When an O atom (bonded to 3 In; 3.89 Å from the defect) at an O vacancy holding two H (charge +2; as one H on metal and a hydroxyl; the missing O was bonded to 1 In, 1 Ga and 2 Zn; nearest metals Ga at 1.9 Å, Zn at 2.1 Å, Zn at 2.5 Å, In at 2.6 Å and Ga at 3.5 Å) in amorphous InGaZnO4 generated with a cooling rate of 3 K/ps is calculated with HSE06 on r2SCAN geometries (remark: such values missed their lab check; a learned potential made the glass; includes a lasting rearrangement of the glass), the ¹⁷O quadrupolar coupling constant C_Q is 3.59 MHz.
When an O atom (bonded to 3 In and 1 Ga; 2.80 Å from the defect) at interstitial H (charge -1; as a hydroxyl; nearest metals Ga at 2.3 Å, In at 2.4 Å, In at 2.6 Å, Zn at 2.7 Å and In at 2.9 Å) in amorphous mixed oxide of indium, gallium and zinc in the atomic proportions 2:1:2 is calculated with HSE06 on r2SCAN geometries (remark: such values missed their lab check; a learned potential made the glass; metals trap two of the electrons, and in HSE06 such forms are almost never as stable as charge +1), the ¹⁷O quadrupolar coupling constant C_Q is -2.76 MHz.
When an O atom (bonded to 3 Ga at 1.83 to 2.08 Å) in amorphous In-Ga oxide (In:Ga = 1:2) (defect-free, quenched sample 2) is calculated with r²SCAN (remark: such values missed their lab check; a learned potential made the glass), the ¹⁷O quadrupolar coupling constant C_Q is 3.99 MHz and the asymmetry η_Q of the quadrupole coupling tensor is 0.25.
We ran r²SCAN on an O atom (bonded to 1 In, 1 Ga and 2 Zn; 3.71 Å from the defect) at interstitial H (charge +1; as a hydroxyl; nearest metals Zn at 2.3 Å, Zn at 2.3 Å, Zn at 2.5 Å, In at 2.6 Å and In at 2.7 Å) in amorphous mixed oxide of indium, gallium and zinc in the atomic proportions 3:1:2 (remark: such values missed their lab check; a learned potential made the glass) and found that its ¹⁷O quadrupolar coupling constant C_Q is -2.17 MHz and its asymmetry η_Q of the quadrupole coupling tensor is 0.23.
When an O atom (bonded to 2 Ga and 2 Zn; 3.83 Å from the defect) at an O vacancy (charge +2; the missing O was bonded to 2 In, 1 Ga and 1 Zn; nearest metals In at 2.1 Å, Ga at 2.2 Å, Zn at 2.5 Å, Zn at 3.6 Å and In at 3.6 Å) in amorphous In-Ga-Zn oxide (In:Ga:Zn = 1:3:2) is calculated with HSE06 on r2SCAN geometries (remark: such values missed their lab check; a learned potential made the glass), the ¹⁷O quadrupolar coupling constant C_Q is -3.29 MHz.
When an O atom (bonded to 1 In and 3 Zn; 2.81 Å from the defect) at an O vacancy holding one H (charge -1; as H on metal; the missing O was bonded to 1 In and 3 Zn; nearest metals Zn at 1.5 Å, Zn at 1.7 Å, Zn at 1.8 Å, Zn at 2.6 Å and Zn at 2.9 Å) in amorphous In-Zn mixed oxide with a molar In-to-Zn ratio of 1:3 is calculated with LAK on r2SCAN geometries (remark: such values missed their lab check; a learned potential made the glass; metals trap two of the electrons, and in HSE06 such forms are almost never as stable as charge +1), the ¹⁷O quadrupolar coupling constant C_Q is -1.40 MHz.
We ran HSE06 on r2SCAN geometries on an O atom (bonded to 1 Ga and 3 Zn; 3.04 Å from the defect) at interstitial H (charge -1; as a hydroxyl; nearest metals Zn at 2.5 Å, Zn at 2.5 Å, Zn at 2.6 Å, Ga at 2.7 Å and In at 2.8 Å) in amorphous mixed oxide of indium, gallium and zinc in the atomic proportions 1:1:2 (remark: such values missed their lab check; a learned potential made the glass; metals trap two of the electrons, and in HSE06 such forms are almost never as stable as charge +1; includes a lasting rearrangement of the glass) and found that its ¹⁷O quadrupolar coupling constant C_Q is -1.77 MHz.
We ran LAK on r2SCAN geometries on an O atom (bonded to 3 In and 1 Ga; 2.78 Å from the defect) at an O vacancy holding one H (charge +1; as H on metal; the missing O was bonded to 3 In and 1 Zn; nearest metals In at 2.1 Å, In at 2.3 Å, Zn at 2.3 Å, In at 2.4 Å and Zn at 3.2 Å) in amorphous mixed oxide of indium, gallium and zinc in the atomic proportions 4:2:3 (remark: such values missed their lab check; a learned potential made the glass) and found that its ¹⁷O quadrupolar coupling constant C_Q is 1.95 MHz.
When an O atom (bonded to 2 In and 1 Zn; 2.62 Å from the defect) at interstitial H (charge -1; as a hydroxyl; nearest metals Zn at 2.5 Å, In at 2.6 Å, In at 2.8 Å, In at 2.9 Å and In at 2.9 Å) in amorphous In-Zn oxide (In:Zn = 5:1) is calculated with HSE06 on r2SCAN geometries (remark: such values missed their lab check; a learned potential made the glass; it may ionize in a larger cell; metals trap two of the electrons, and in HSE06 such forms are almost never as stable as charge +1; includes a lasting rearrangement of the glass; the sign means little, as η is near 1), the ¹⁷O quadrupolar coupling constant C_Q is 2.63 MHz.
When an O atom (bonded to 3 In; 3.55 Å from the defect) at an O vacancy (charge 0; the missing O was bonded to 3 In and 1 Zn; nearest metals In at 1.9 Å, In at 2.0 Å, In at 2.4 Å, Zn at 2.7 Å and Ga at 3.6 Å) in amorphous mixed oxide of indium, gallium and zinc in the atomic proportions 4:1:1 is calculated with LAK on r2SCAN geometries (remark: such values missed their lab check; a learned potential made the glass; it may ionize in a larger cell; the sign means little, as η is near 1), the ¹⁷O quadrupolar coupling constant C_Q is 4.52 MHz.
When an O atom (bonded to 3 In and 1 Zn at 1.95 to 2.28 Å) in amorphous In-Zn oxide (In:Zn = 1:1) (defect-free, quenched sample 2) is calculated with HSE06 on r2SCAN geometries (remark: such values missed their lab check; a learned potential made the glass), the ¹⁷O quadrupolar coupling constant C_Q is -2.17 MHz.
When an O atom (bonded to 3 In and 1 Zn; to 3 In without the defect; 3.26 Å from the defect) at interstitial H (charge +1; as a hydroxyl; nearest metals In at 2.4 Å, In at 2.6 Å, Ga at 2.7 Å, In at 3.1 Å and In at 3.3 Å) in amorphous mixed oxide of indium, gallium and zinc in the atomic proportions 2:2:1 is calculated with r²SCAN (remark: such values missed their lab check; a learned potential made the glass; includes a lasting rearrangement of the glass), the ¹⁷O quadrupolar coupling constant C_Q is -2.51 MHz and the asymmetry η_Q of the quadrupole coupling tensor is 0.52.
We ran LAK on r2SCAN geometries on an O atom (bonded to 4 Zn; 3.10 Å from the defect) at an O vacancy holding one H (charge -1; as H on metal; the missing O was bonded to 2 Ga and 1 Zn; nearest metals Ga at 1.7 Å, Zn at 1.8 Å, Ga at 2.5 Å, Zn at 3.1 Å and Zn at 3.3 Å) in amorphous Ga-Zn mixed oxide with a molar Ga-to-Zn ratio of 1:5 (remark: such values missed their lab check; a learned potential made the glass; metals trap two of the electrons, and in HSE06 such forms are almost never as stable as charge +1) and found that its ¹⁷O quadrupolar coupling constant C_Q is -2.87 MHz.
We ran r²SCAN on an O atom (bonded to 1 In, 1 Ga and 1 Zn; 3.05 Å from the defect) at an O vacancy holding one H (charge +1; as H on metal; the missing O was bonded to 2 In and 2 Zn; nearest metals Zn at 1.9 Å, In at 2.0 Å, In at 2.2 Å, Zn at 2.4 Å and Zn at 3.0 Å) in amorphous mixed oxide of indium, gallium and zinc in the atomic proportions 5:1:6 (remark: such values missed their lab check; a learned potential made the glass; the sign means little, as η is near 1) and found that its ¹⁷O quadrupolar coupling constant C_Q is 3.69 MHz and its asymmetry η_Q of the quadrupole coupling tensor is 0.99.
We ran HSE06 on r2SCAN geometries on an O atom (bonded to 3 In; 3.22 Å from the defect) at interstitial H (charge -1; as a hydroxyl; nearest metals In at 2.7 Å, In at 2.8 Å, In at 2.9 Å, In at 3.0 Å and In at 3.1 Å) in In2O3 in the amorphous phase (remark: such values missed their lab check; a learned potential made the glass; it may ionize in a larger cell; metals trap two of the electrons, and in HSE06 such forms are almost never as stable as charge +1) and found that its ¹⁷O quadrupolar coupling constant C_Q is 4.91 MHz.
We ran LAK on r2SCAN geometries on an O atom (bonded to 4 Ga; to 3 Ga without the defect; 3.86 Å from the defect) at an O vacancy (charge +2; the missing O was bonded to 3 Ga; nearest metals Ga at 1.7 Å, Ga at 2.0 Å, Ga at 2.0 Å, Ga at 3.0 Å and Ga at 3.5 Å) in amorphous Ga2O3 (remark: such values missed their lab check; a learned potential made the glass; includes a lasting rearrangement of the glass) and found that its ¹⁷O quadrupolar coupling constant C_Q is -2.94 MHz.
We ran LAK on r2SCAN geometries on an O atom (bonded to 2 In and 2 Zn; to 2 In and 1 Zn without the defect; 3.80 Å from the defect) at an O vacancy (charge 0; the missing O was bonded to 2 In and 2 Zn; nearest metals Zn at 1.6 Å, In at 1.7 Å, In at 2.4 Å, Zn at 2.4 Å and Zn at 3.7 Å) in amorphous mixed oxide of indium, gallium and zinc in the atomic proportions 2:1:3 (remark: such values missed their lab check; a learned potential made the glass; the sign means little, as η is near 1) and found that its ¹⁷O quadrupolar coupling constant C_Q is 3.14 MHz.
We ran HSE06 on r2SCAN geometries on an O atom (bonded to 1 In, 1 Ga and 1 Zn; 2.98 Å from the defect) at an O vacancy holding one H (charge -1; as H on metal; the missing O was bonded to 2 In and 2 Zn; nearest metals Zn at 1.5 Å, In at 2.1 Å, In at 2.2 Å, Zn at 2.4 Å and In at 3.4 Å) in amorphous mixed oxide of indium, gallium and zinc in the atomic proportions 2:1:1 (remark: such values missed their lab check; a learned potential made the glass; it may ionize in a larger cell; metals trap two of the electrons, and in HSE06 such forms are almost never as stable as charge +1) and found that its ¹⁷O quadrupolar coupling constant C_Q is 5.64 MHz.
We ran r²SCAN on an O atom (bonded to 2 In, 1 Ga and 1 Zn at 1.96 to 2.19 Å) in amorphous In-Ga-Zn oxide (In:Ga:Zn = 3:2:1) (defect-free, quenched sample 2) (remark: such values missed their lab check; a learned potential made the glass) and found that its ¹⁷O quadrupolar coupling constant C_Q is 1.85 MHz and its asymmetry η_Q of the quadrupole coupling tensor is 0.69.